First-principles data

tetragonal ZnSnP₂(100)/cubic ZnSe(100) interface, fit 2 by r2SCAN+rVV10 with dielectric-dependent hybrid r2SCAN band edges (remark: not checked against measurements) -> ΔEv (ZnSnP₂ relative to ZnSe) 0.45 eV, ΔEc (ZnSnP₂ relative to ZnSe) -0.52 eV
chalcopyrite-type ZnSnSb₂(110)/monoclinic As₂Se₃(010) interface by r2SCAN+rVV10 with HSE06 band edges -> ΔEv (ZnSnSb₂ relative to As₂Se₃) 1.13 eV, ΔEc (ZnSnSb₂ relative to As₂Se₃) -0.47 eV
Fm-3m CaS(100) on Cmcm Ta3N5(001) by r2SCAN+rVV10 with HSE06 band edges -> ΔEv (CaS relative to Ta₃N₅) -0.32 eV, ΔEc (CaS relative to Ta₃N₅) 0.84 eV
monoclinic InTaO₄(11-1)/monoclinic ZrO₂(11-1) interface by r2SCAN+rVV10 with HSE06 band edges -> ΔEv (InTaO₄ relative to ZrO₂) -0.63 eV, ΔEc (InTaO₄ relative to ZrO₂) -0.47 eV
cubic GeTe(100)/tetragonal AlInP₂(100) [zincblende (110)] interface by r2SCAN+rVV10 with HSE06 band edges -> ΔEv (GeTe relative to AlInP₂) 0.68 eV, ΔEc (GeTe relative to AlInP₂) -1.23 eV
cubic ZnSe(110)/tetragonal AgInS₂(110) interface by r2SCAN+rVV10 with dielectric-dependent hybrid r2SCAN band edges (remark: not checked against measurements) -> ΔEv (ZnSe relative to AgInS₂) 0.00 eV, ΔEc (ZnSe relative to AgInS₂) 1.00 eV
P-4m2 AlGaAs2(100) [zincblende (110)] on R-3 CaPdF6(01-12) by r2SCAN+rVV10 with HSE06 band edges -> ΔEv (AlGaAs₂ relative to CaPdF₆) 3.21 eV, ΔEc (AlGaAs₂ relative to CaPdF₆) 0.52 eV
tetragonal MgSiAs₂(001)/tetragonal AlInAs₂(001) [zincblende (100)] interface, fit 2 by r2SCAN+rVV10 (remark: not checked against measurements) -> ΔEv (MgSiAs₂ relative to AlInAs₂) -0.15 eV, ΔEc (MgSiAs₂ relative to AlInAs₂) 0.16 eV
orthorhombic CdP₂(100)/trigonal La₂O₃(01-11) interface by r2SCAN+rVV10 with HSE06 band edges -> ΔEv (CdP₂ relative to La₂O₃) 2.16 eV, ΔEc (CdP₂ relative to La₂O₃) -1.00 eV
I-42d CdGeAs2(101) on I-42d MgSiAs2(101), fit 2 by r2SCAN+rVV10 with dielectric-dependent hybrid r2SCAN band edges (remark: not checked against measurements) -> ΔEv (CdGeAs₂ relative to MgSiAs₂) 0.68 eV, ΔEc (CdGeAs₂ relative to MgSiAs₂) -0.84 eV
layered LiNbO₂(0001)/tetragonal MgF₂(100) interface by r2SCAN+rVV10 with HSE06 band edges -> ΔEv (LiNbO₂ relative to MgF₂) 9.05 eV, ΔEc (LiNbO₂ relative to MgF₂) 1.77 eV
orthorhombic Sr₃GeO(010)/tetragonal CaO₂(001) interface by r2SCAN+rVV10 with HSE06 band edges -> ΔEv (Sr₃GeO relative to CaO₂) 4.24 eV
cubic Ar(111)/trigonal SrMg₂Sb₂(0001) interface by r2SCAN+rVV10 with HSE06 band edges -> ΔEv (Ar relative to SrMg₂Sb₂) -7.16 eV, ΔEc (Ar relative to SrMg₂Sb₂) 1.95 eV
I4mm Pb2ZrTiO6(100) [perovskite (110)] on P31c Ge3N4(10-10) by r2SCAN+rVV10 with HSE06 band edges -> ΔEv (Pb₂ZrTiO₆ relative to Ge₃N₄) -1.07 eV
I-42d ZnGeAs2(101) on I-42d CdSnP2(101), fit 3 by r2SCAN+rVV10 with HSE06 band edges (remark: not checked against measurements) -> ΔEv (ZnGeAs₂ relative to CdSnP₂) 0.46 eV, ΔEc (ZnGeAs₂ relative to CdSnP₂) 0.28 eV
I-42d SiO2(101) on I41/amd YPO4(110) by r2SCAN+rVV10 with HSE06 band edges -> ΔEv (SiO₂ relative to YPO₄) -0.47 eV, ΔEc (SiO₂ relative to YPO₄) -0.52 eV
I-42d ZnGeAs2(110) on F-43m AlP(110) by r2SCAN+rVV10 (remark: not checked against measurements) -> ΔEv (ZnGeAs₂ relative to AlP) 1.11 eV, ΔEc (ZnGeAs₂ relative to AlP) -0.18 eV
R-3c TeO3(11-20) on Fm-3m Rb2TeCl6(110) by r2SCAN+rVV10 with HSE06 band edges -> ΔEv (TeO₃ relative to Rb₂TeCl₆) -1.67 eV, ΔEc (TeO₃ relative to Rb₂TeCl₆) -1.60 eV
tetragonal NbO₂(100)/tetragonal Ba₂ZrO₄(110) interface by r2SCAN+rVV10 with HSE06 band edges -> ΔEv (NbO₂ relative to Ba₂ZrO₄) 2.00 eV, ΔEc (NbO₂ relative to Ba₂ZrO₄) -1.10 eV
tetragonal ZnGeAs₂(101)/tetragonal ZnGeP₂(101) interface, fit 2 by DFT-HSE06 (remark: not checked against measurements) -> ΔEv (ZnGeAs₂ relative to ZnGeP₂) 0.50 eV, ΔEc (ZnGeAs₂ relative to ZnGeP₂) -0.32 eV
I4/mmm XeF2(101) on I-4 ZnGa2Se4(001) by r2SCAN+rVV10 with HSE06 band edges -> ΔEv (XeF₂ relative to ZnGa₂Se₄) -2.36 eV, ΔEc (XeF₂ relative to ZnGa₂Se₄) -0.91 eV
SiC(111)B [F-43m]/hexagonal AlN(0001)A interface by DFT-HSE06 (remark: this method missed its lab check) -> ΔEv (SiC relative to AlN) 1.04 eV, ΔEc (SiC relative to AlN) -2.38 eV [measured: the interface of AlN with SiC: valence band offset = 1.4 eV (in size, (0001) face); the interface of SiC with AlN (wurtzite): conduction band offset = 1.7 eV (AlN's edge is the higher, film, SiC is 4H polytype)]
ReO3-type ScF₃(100)/orthorhombic InGaN₂(100) [wurtzite (11-20)] interface by r2SCAN+rVV10 with HSE06 band edges -> ΔEv (ScF₃ relative to InGaN₂) -4.12 eV, ΔEc (ScF₃ relative to InGaN₂) 3.08 eV
cubic GaP(111)B/cubic GaAs(111)A interface, fit 3 by r2SCAN+rVV10 (remark: not checked against measurements) -> ΔEv (GaP relative to GaAs) -0.45 eV, ΔEc (GaP relative to GaAs) 0.40 eV